interfacial Si dangling bond with two Si and one Ge neighbours at SiO2 on Si0.75Ge0.25(110) coherently strained to Si, depth in Si0.75Ge0.25 = 0.9 Å, relative to interface 2 / HSE06 (remark: one site in one model; this method failed its lab check on Si and SiC) / vertical level above valence band of Si0.75Ge0.25 (charge 0 to -1) 1.19 eV / relaxation energy after the vertical transition (charge 0 to -1) 0.29 eV / vertical level above valence band of Si0.75Ge0.25 (charge -1 to 0) 0.49 eV / relaxation energy after the vertical transition (charge -1 to 0) 0.40 eV / mass-weighted displacement ΔQ between the charge states (0/-1) 2.9 amu^½ Å